At the r²SCAN+rVV10 level, La4PdO8 (Cmmm) shows a volume of 14 Å³/atom. According to rVV10, AsOF (Cc) has a volume of 16 Å³/atom. At the rVV10 level, C8H6Se2 (P21/c) (at a pressure of 6 GPa) shows a volume of 10 Å³/atom. According to PBEsol, LaMg2Sr (Fm-3m) has a volume of 32 Å³/atom.